We ran r2SCAN+rVV10 on the reaction [C6H5N]H* + LaCp3 → [C6H5N]La(C5H5)2* + CpH (LaCp3 = tris(cyclopentadienyl)lanthanum) at a full inhibitor layer of aniline (bound by aniline → C6H6N* + ½ H2; 2.7 per nm²) on clean tungsten (110) surface (slab cell with a surface area of 1.48 nm²) (remark: not checked against measurements) and found that its transition-state energy relative to the separated reactants is 0.41 eV, its E_a from the adsorbed state is 1.64 eV, its adsorbed-product state energy with respect to the isolated reactants is -0.17 eV and its ΔE_r for non-interacting reactants going to non-interacting products is 0.57 eV.
We ran transition-state theory on r2SCAN+rVV10 on the reaction [C4H9S]* + Ru(EtCp)2 → EtCp* + [C4H9S]Ru(EtCp) (Ru(EtCp)2 = bis(ethylcyclopentadienyl)ruthenium) at a full inhibitor layer of butanethiol (bound by BuSH → C4H9S* + H*; 0.7 per nm²) on dehydrated a-SiO₂ (1.4 free OH nm⁻², strained and exposed Si) (supercell area 1.45 nm², p_gas = 10 Pa) (remark: not checked against measurements; from a constrained structure, not a true saddle; one patch of a glass that a learned potential made; the slab has a lower form; with estimated vibrations) and found that its common logarithm of the net per-site reaction rate in s⁻¹ at 150 °C, competition from other reactions ignored is -30.6, its common logarithm of the net per-site reaction rate in s⁻¹ at 250 °C, competition from other reactions ignored is -25.4 and its common logarithm of the net per-site reaction rate in s⁻¹ at 350 °C, competition from other reactions ignored is -21.8.
When the reaction O-H* + GaCl3 → O-GaCl2* + HCl at a full inhibitor layer of aniline (bound by aniline + OH* → C6H6N* + H2O; 4.2 per nm²), less one molecule per cell, on amorphous HfO₂ surface with an OH density of 6.7 nm⁻² (slab cell with a surface area of 1.19 nm²) is calculated with HSE06-D3(BJ)//r2SCAN+rVV10 (remark: not checked against measurements; one patch of a glass that a learned potential made), the transition-state energy relative to the separated reactants is -0.64 eV, the E_a from the adsorbed state is 0.59 eV, the ΔE_TS, inhibited minus uninhibited surface, each at its best site is 0.71 eV, the adsorbed-product state energy with respect to the isolated reactants is -1.13 eV and the ΔE_r for non-interacting reactants going to non-interacting products is -0.77 eV.
We ran transition-state theory on r2SCAN+rVV10 on the reaction HfCl4 → HfCl4* (between the inhibitors) at a full inhibitor layer of phenylphosphonic acid (bound by PhPO3H2 → PC6H6O3* + ½ H2; 4.7 per nm²), less one molecule per cell, on bare Cu(111) (1.48 nm² cell, gas at 10 Pa) (remark: not checked against measurements; from a constrained structure, not a true saddle; the inhibitors move aside, over an unknown barrier; the top may be a constrained point on the way into the layer; with estimated vibrations) and found that its common logarithm of the net per-site reaction rate in s⁻¹ at 150 °C, competition from other reactions ignored is 1.6, its common logarithm of the net per-site reaction rate in s⁻¹ at 250 °C, competition from other reactions ignored is 1.2 and its common logarithm of the net per-site reaction rate in s⁻¹ at 350 °C, competition from other reactions ignored is 0.9.
When the reaction Ru(acac)3 → Ru(acac)2* + acac* (Ru(acac)3 = tris(acetylacetonato)ruthenium) at a full inhibitor layer of acetic acid (bound by AcOH → C2H3O2* + ½ H2; 7.6 per nm²) on bare Ru(0001) (1.57 nm² cell) is calculated with optB88-vdW//r2SCAN+rVV10 (remark: not checked against measurements; a surface atom is drawn up, over an unknown barrier; from a constrained structure, not a true saddle), the transition-state energy relative to the separated reactants is 4.60 eV, the E_a from the adsorbed state is 5.48 eV and the ΔE_TS, inhibited minus uninhibited surface, each at its best site is 7.51 eV.
When the reaction [C6H5O3P]H* + MoCl5 → [C6H5O3P]MoCl4* + HCl at a full inhibitor layer of phenylphosphonic acid (bound by PhPO3H2 → PC6H6O3* + ½ H2; 4.5 per nm²), less one molecule per cell, on clean TiN (100) facet (supercell area 1.78 nm², p_gas = 10 Pa) is calculated with transition-state theory on rev-vdW-DF2//r2SCAN+rVV10 (remark: not checked against measurements; an unconfirmed saddle; each molecule is taken to wait as the bound ion; the adsorbed precursor is ionized, so this holds only at about one per cell; with estimated vibrations), the log10[k(400 °C)/s⁻¹] for the adsorbed precursor state reacting is -6.2.